compound & case & theory & remark & result \\
\hline
reaction Cu(hfac)(cod)* → Cu(CF3C(O)CC(CF3)O)(cod)* + H* on Al-terminated θ-CuAl2(001) precovered with 1.6 hfac per nm² & 1.83 nm² cell, cod: 1,5-cyclooctadiene, hfac: hexafluoroacetylacetonate & rev-vdW-DF2 & the surface itself rearranges; the layer rearranges into a higher form than its reference, and a lower one may exist & transition-state C–H bond length for the bond being broken 1.72 angstrom; magnitude of the imaginary frequency at the transition state in the rigid-slab approximation 952 cm-1; Q_ads^TS (Bader, net) -3.44 e; zero-point energy correction to the forward activation energy -0.23 eV \\
the reaction CH3* → CH2* + H* on Co/Si-terminated CoSi2(110) & - & rev-vdW-DF2 & - & transition-state C–H bond length for the bond being broken 1.83 angstrom; magnitude of the imaginary frequency at the transition state in the rigid-slab approximation 622 cm-1; Q_ads^TS (Bader, net) -0.85 e; zero-point energy correction to the forward activation energy -0.13 eV \\
reaction Ni(acac)2* → Ni(CH3C(O)CHC(CH2)O)(acac)* + H* on Ni/Si-terminated NiSi(010) (axes b < a < c) & acac: acetylacetonate & rev-vdW-DF2 & the barrier may be far too high, as the path may not begin at the reactant's lowest pose & transition-state C–H bond length for the bond being broken 1.53 angstrom; magnitude of the imaginary frequency at the transition state in the rigid-slab approximation 780 cm-1; Q_ads^TS (Bader, net) -2.05 e; zero-point energy correction to the forward activation energy -0.16 eV \\
elementary step *CH3CCH → *CH2CCH + *H on the Si/Ti-terminated (131) facet of TiSi2 (C54 structure, a < b < c) & - & rev-vdW-DF2 & - & transition-state C–H bond length for the bond being broken 1.63 angstrom; magnitude of the imaginary frequency at the transition state in the rigid-slab approximation 1000 cm-1; Q_ads^TS (Bader, net) -2.22 e; zero-point energy correction to the forward activation energy -0.20 eV \\
reaction Ru(dmpd)2* → Ru(CH3C(CH)CHC(CH2)CH3)(dmpd)* + H* on Ru(0001) precovered with 5.0 H per nm² & 1.59 nm² cell, dmpd: 2,4-dimethylpentadienyl & rev-vdW-DF2 & the search may have missed a lower arrangement of the layer & transition-state C–H bond length for the bond being broken 1.56 angstrom; magnitude of the imaginary frequency at the transition state in the rigid-slab approximation 734 cm-1; Q_ads^TS (Bader, net) -0.17 e; zero-point energy correction to the forward activation energy -0.15 eV \\
conversion of the ring species cyclo[C(CH2CH)CHCHCHCH]* to cyclo[C(CH2C)CHCHCHCH]* with release of H* onto Ir(100) & - & rev-vdW-DF2 & - & transition-state C–H bond length for the bond being broken 1.41 angstrom; magnitude of the imaginary frequency at the transition state in the rigid-slab approximation 697 cm-1; Q_ads^TS (Bader, net) -0.33 e; zero-point energy correction to the forward activation energy -0.14 eV \\
elementary step CH3CN* → CH2CN* + H* over Al/Co-terminated CoAl(110) with 14.3 Al adatoms per nm² & 0.91 nm² cell & rev-vdW-DF2 & - & transition-state C–H bond length for the bond being broken 1.59 angstrom; magnitude of the imaginary frequency at the transition state in the rigid-slab approximation 1055 cm-1; Q_ads^TS (Bader, net) -2.90 e; zero-point energy correction to the forward activation energy -0.19 eV \\
loss of one H atom from adsorbed CH3CHCH2 to the Al/Ru-terminated RuAl(110) surface, leaving CH3CHCH* and H* & - & rev-vdW-DF2 & - & transition-state C–H bond length for the bond being broken 1.57 angstrom; magnitude of the imaginary frequency at the transition state in the rigid-slab approximation 771 cm-1; Q_ads^TS (Bader, net) -0.58 e; zero-point energy correction to the forward activation energy -0.13 eV \\
the reaction CH3* → CH2* + H* on Si-terminated IrSi(011) (axes b < a < c) precovered with 8.9 CH3 per nm² & 1.57 nm² cell & rev-vdW-DF2 & the layer has a lower arrangement that the search missed & transition-state C–H bond length for the bond being broken 1.68 angstrom; magnitude of the imaginary frequency at the transition state in the rigid-slab approximation 561 cm-1; Q_ads^TS (Bader, net) -0.19 e; zero-point energy correction to the forward activation energy -0.12 eV \\
reaction CH4* → CH3* + H* on Si-terminated tetragonal MoSi2(112) precovered with 6.5 CH3 per nm² & 1.24 nm² cell & rev-vdW-DF2 & the layer has a lower arrangement that the search missed; the surface itself rearranges; may include a further rebuilding of the surface & transition-state C–H bond length for the bond being broken 1.52 angstrom; magnitude of the imaginary frequency at the transition state in the rigid-slab approximation 1342 cm-1; Q_ads^TS (Bader, net) -0.49 e; zero-point energy correction to the forward activation energy -0.13 eV \\
dissociation of adsorbed CH3CH(CH2)NC(CH3)NC(CH3)CH3 into CH3C(CH3)NC(CH3)NCH(CH2)CH2* and H* on Al-terminated NiAl(100) & - & rev-vdW-DF2 & - & transition-state C–H bond length for the bond being broken 1.45 angstrom; magnitude of the imaginary frequency at the transition state in the rigid-slab approximation 1318 cm-1; Q_ads^TS (Bader, net) -3.08 e; zero-point energy correction to the forward activation energy -0.19 eV \\
the reaction CH3N(C)CHCHO* → CH3N(C)CHCO* + H* on Co(0001) & - & rev-vdW-DF2 & - & transition-state C–H bond length for the bond being broken 1.60 angstrom; magnitude of the imaginary frequency at the transition state in the rigid-slab approximation 765 cm-1; Q_ads^TS (Bader, net) -1.15 e; zero-point energy correction to the forward activation energy -0.20 eV \\
reaction Rh(EtCp)(cod)* → Rh(cyclo[C(CHCH3)CHCHCHCH])(cod)* + H* on Rh(111) precovered with 5.7 NH per nm² & 1.57 nm² cell, cod: 1,5-cyclooctadiene & rev-vdW-DF2 & - & transition-state C–H bond length for the bond being broken 1.43 angstrom; magnitude of the imaginary frequency at the transition state in the rigid-slab approximation 816 cm-1; Q_ads^TS (Bader, net) -0.06 e; zero-point energy correction to the forward activation energy -0.26 eV \\
elementary step CH* → C* + H* on Ti5Si3(0001) (Si/Ti-terminated) & - & rev-vdW-DF2 & the program warned about an electronic state & transition-state C–H bond length for the bond being broken 1.59 angstrom; magnitude of the imaginary frequency at the transition state in the rigid-slab approximation 1014 cm-1; Q_ads^TS (Bader, net) -1.85 e; zero-point energy correction to the forward activation energy -0.08 eV \\
surface reaction CH2OH* → CHOH* + H* over ZrSi2(021), Si-terminated, axes c < a < b & - & rev-vdW-DF2 & - & transition-state C–H bond length for the bond being broken 1.61 angstrom; magnitude of the imaginary frequency at the transition state in the rigid-slab approximation 1112 cm-1; Q_ads^TS (Bader, net) -1.13 e; zero-point energy correction to the forward activation energy -0.17 eV \\
cyclo[C(CHCH3)CHCHCHCH]* → cyclo[C(CHCH2)CHCHCHCH]* + H* on the Al-terminated (10-11) surface of Ni2Al3 & - & rev-vdW-DF2 & - & transition-state C–H bond length for the bond being broken 1.85 angstrom; magnitude of the imaginary frequency at the transition state in the rigid-slab approximation 437 cm-1; Q_ads^TS (Bader, net) -1.56 e; zero-point energy correction to the forward activation energy -0.15 eV \\
the reaction CH3OH* → CH2OH* + H* on Mo(110) precovered with 5.3 Cl per nm² & 1.12 nm² cell & rev-vdW-DF2 & the barrier may be too high, as the path starts above the reactants' lowest state & transition-state C–H bond length for the bond being broken 1.48 angstrom; magnitude of the imaginary frequency at the transition state in the rigid-slab approximation 1062 cm-1; Q_ads^TS (Bader, net) -0.33 e; zero-point energy correction to the forward activation energy -0.19 eV \\
dissociation of adsorbed Ni(CH2CHCH2)2 into Ni(CH2CHCH2)(CH2CHCH)* and H* on Ni-terminated δ-Ni2Si(100) (lattice parameters b < a < c) bearing 5.7 Cl atoms per nm² & 1.05 nm² cell & rev-vdW-DF2 & - & transition-state C–H bond length for the bond being broken 2.42 angstrom; magnitude of the imaginary frequency at the transition state in the rigid-slab approximation 311 cm-1; Q_ads^TS (Bader, net) -0.25 e; zero-point energy correction to the forward activation energy -0.15 eV \\
reaction Sc(Me-amd)Cp2* → Sc(CH3NC(CH3)NCH2)Cp2* + H* on Al/Sc-terminated Al3Sc(111) precovered with 2.5 CH3CH(CH2)CH3 per nm² & 2.03 nm² cell, Me-amd: N,N'-dimethylacetamidinate & rev-vdW-DF2 & - & transition-state C–H bond length for the bond being broken 1.89 angstrom; magnitude of the imaginary frequency at the transition state in the rigid-slab approximation 605 cm-1; Q_ads^TS (Bader, net) -0.47 e; zero-point energy correction to the forward activation energy -0.20 eV \\
reaction Rh(CH2CHCH2)(CO)2* → Rh(CH2CCH2)(CO)2* + H* on Si-terminated MnP-type RhSi(011) (axes b < a < c) precovered with 12.6 H per nm² & 1.58 nm² cell & rev-vdW-DF2 & the layer rearranges into a higher form than its reference, and a lower one may exist; the barrier may be too low, as DFT didn't follow the whole path & transition-state C–H bond length for the bond being broken 1.64 angstrom; magnitude of the imaginary frequency at the transition state in the rigid-slab approximation 935 cm-1; Q_ads^TS (Bader, net) -1.03 e; zero-point energy correction to the forward activation energy -0.21 eV \\
the reaction CF2C(O)CHC(CF3)O* → CF2C(O)CC(CF3)O* + H* on Al/Cu-terminated η2-CuAl(001) (axes b < c < a) & - & rev-vdW-DF2 & - & transition-state C–H bond length for the bond being broken 1.62 angstrom; magnitude of the imaginary frequency at the transition state in the rigid-slab approximation 1132 cm-1; Q_ads^TS (Bader, net) -2.39 e; zero-point energy correction to the forward activation energy -0.19 eV \\
surface reaction CCHCH2O_ads → CCHCHO_ads + H_ads on single-crystal Pt(111) & - & rev-vdW-DF2 & - & transition-state C–H bond length for the bond being broken 1.38 angstrom; magnitude of the imaginary frequency at the transition state in the rigid-slab approximation 982 cm-1; Q_ads^TS (Bader, net) -0.40 e; zero-point energy correction to the forward activation energy -0.16 eV \\
the reaction CHCHCHCCH* + O* → CHCCHCHC* + OH* on Cu(111) & - & rev-vdW-DF2 & - & transition-state C–H bond length for the bond being broken 1.40 angstrom; forming H-O bond distance at the TS 1.27 angstrom; magnitude of the imaginary frequency at the transition state in the rigid-slab approximation 1598 cm-1; Q_ads^TS (Bader, net) -1.81 e; zero-point energy correction to the forward activation energy -0.14 eV \\
the reaction Hf(CH3)2Cp2* → Hf(cyclo[CCHCHCHCH])(CH3)2(Cp)* + H* on Hf/N-terminated HfN(100) & - & rev-vdW-DF2 & the saddle has no imaginary mode on a rigid slab & transition-state C–H bond length for the bond being broken 1.32 angstrom; Q_ads^TS (Bader, net) -0.99 e; zero-point energy correction to the forward activation energy -0.17 eV \\